Within HSE06, KNaRu2O6 (C2/c) (remark: not the ground state; doubtful) is found to have a hole mass (harmonic mean over directions) of 3.913 m_e.
Within HSE12s, SrRhCoSi2 (I-4m2) is found to have a density of states within about 0.4 eV of the Fermi level of 0.239 states/eV per atom.
Within PET-OMat-S (machine-learned potential), Ta3Nb2VC6 (C2/m) is found to have a lowest optical phonon at the zone centre (negative if imaginary) of -76.00 cm⁻¹.
MnFe2CoNi2 (P4mm) was studied in r2SCAN, where its density of states within about 0.2 eV of the Fermi level equals 0.661 states/eV per atom, its spin polarisation near the Fermi level equals -34.89 % and its largest spin moment on one atom equals 3.137 μB.
Within r2SCAN, S at the N position (next to 3 Ta and 3 W) in TaW3N4 (P-6m2) (sublattice concentration 1/16) is found to have a density of states within about 0.4 eV of the Fermi level of 0.420 states/eV per atom.
Within r²SCAN+D3(BJ), VTe5 (Cmcm) is found to have a magnetic moment of 0.2 μB/atom.
Within PBEsol, a neutral missing Zn atom (10-fold site) in Sc2PdZn5 (P2_1/m) (supercell of 32 atoms) is found to have a density of states within about 0.4 eV of the Fermi level of 0.542 states/eV per atom.
The (110) surface of NaCNS (Pnma) (9.6 Å film) was studied in HSE12s, where its electron affinity equals 1.8 eV.
Within HSE06, scandium(III) telluride (C2/c) is found to have a calculated smallest direct gap of 0.991 eV.
A neutral missing O atom (next to 1 Hf and 2 Ti) in Hf2TiGeO8 (P2/m) (vs. pure elements, 24 atoms/cell) was studied in PBEsol, where its formation energy equals 5.8 eV.
The (001) surface of ZrTiSi (I4/mmm) (14.7 Å film) was studied in HSE12s, where its calculated band gap equals 0.0 eV.
Within r2SCAN, V9Zn2Si16 (P1) (distant dopant pair) is found to have a density of states within about 0.4 eV of the Fermi level of 0.427 states/eV per atom.
Tl2HgSe2 (Pbam) was studied in r²SCAN+rVV10, where its formation energy equals -0.3 eV/atom.
Within HSEsol, neutral B on the Zn site in ZnB2CrO6 (R-3) (supercell of 40 atoms) is found to have a net spin moment of the cell of 9 μB and a largest spin moment on one atom of 2.555 μB.
Within r2SCAN, MgRh3In2 (P4/mmm) is found to have a lattice constant a of 3.180 Å and a lattice constant c of 9.451 Å.
Within PBEsol, InGa6P2N2Sb3 (Cm) (remark: doubtful: the cell and its end members may not have kept one structure) is found to have an energy of mixing from InGa6P4Sb3 and InGa6N4Sb3 in the Cm structure of 55.84 meV/atom.
Sb at the Se position (site 4 of 6) in ZrSn4S4Se6 (P3m1) (sublattice concentration 1/18) was studied in HSE06+D3(BJ) (remark: doubtful), where its net spin moment of the cell equals 0.000 μB and its largest spin moment on one atom equals 0.000 μB.
Within LDA, ScAl2(10-10) (P6_3/mmc) (film thickness 9.2 Å) is found to have a work function of 3.9 eV.
A neutral missing Pd atom in YPtPdIn (P6_3mc) (supercell of 32 atoms) was studied in PBEsol, where its density of states within about 0.4 eV of the Fermi level equals 0.549 states/eV per atom.
Within HSE06, Li at the Pt position in Cs3PtH5 (P4/mbm) (sublattice concentration 1/4) is found to have a calculated widest gap near the Fermi level of 2.001 eV, a calculated gap between filled and empty levels of 1.035 eV, a net spin moment of the cell of 1 μB and a largest spin moment on one atom of 0.107 μB.
The (110) surface of Cd2OSe (Cmc21) (10.8 Å film) was studied in r²SCAN+D3(BJ)-ATM (remark: doubtful: the cells may differ in a second way, such as a distortion that only some of them made, so their differences needn't come from the stated change), where its electron affinity equals 4.8 eV.
Within HSE06, a neutral missing Se atom (next to 3 Mo) in a sheet of NbMo2Se6 (supercell of 27 atoms) (remark: doubtful) is found to have a work function of 5.7 eV.
Within PBEsol, Cu3NiAl4 (P4/mmm) is found to have a density of states within about 0.4 eV of the Fermi level of 0.239 states/eV per atom and a highest zone-centre vibration of the computed cell of 352.7 cm⁻¹.
Within r2SCAN, the (100) surface of U2Pd2Sn (P4/mbm) (3.7 Å film) (remark: doubtful: it includes the strain energy of another functional's geometry) is found to have a surface energy of 1.5 J/m2.